First-principles data

[G0W0@r2SCAN, with spin-orbit coupling where it matters, at 300 K] cubic BaZrO3 in Pm-3m, start: r²SCAN, carriers: electrons: n-type DOS effective mass md* at the G₀W₀ level = 0.99 m₀
[r2SCAN+rVV10, harmonic] Cs2HgGe4Te8 in I-42m: softest optical mode frequency at the Γ point (r2SCAN, negative for an unstable mode) = 20 cm-1, highest zone-centre mode frequency from r²SCAN, neglecting LO–TO splitting = 276 cm-1, lowest cell-doubling phonon frequency (r2SCAN, negative if imaginary) = -5 cm-1, upper limit of the r2SCAN phonon spectrum = 278 cm-1
[r2SCAN+D4] (11-20) GaBCH3F3 surface in P-3m1 (remark: perhaps lowered by a distortion): γ_surf = 0.04 J/m²
[phonons alone in r2SCAN, at 300 K] YCu3Be2 in P6/mmm, spin-orbit: if heavy: intrinsic (phonon-limited) resistivity ρe-ph at T = 300 K (r²SCAN plus SOC correction, if any) = 16.67 uOhm cm, electron λ_mfp (300 K, r2SCAN, any SOC correction applied) = 5.5 nm
[r2SCAN+rVV10] As1 Pd1 Se1 in Pbcn: mass density = 6.80 g/cc, energy relative to the most stable decomposition products = 52 meV per atom, crystal binding energy relative to isolated atoms = 3.75 eV atom⁻¹ [experiment: As1 Pd1 Se1 (kalungaite, Pa-3): density = 7.59 g/cm³ (calculated from X-ray cell, natural mineral)]
[r2SCAN meta-GGA] Mg3 Mn2 Mo7 N14 O1 Zn3 in P3m1: mass density = 7.15 g/cc, energy relative to the most stable decomposition products = 20 meV per atom
[HSE06 hybrid DFT] Cu1 I1 Se1 Te1 in P21/c: calculated band gap Eg = 1.43 eV
[r2SCAN meta-GGA] Br2 Cl2 K1 Mg1 Na1 in Pnma: calculated band gap Eg = 5.30 eV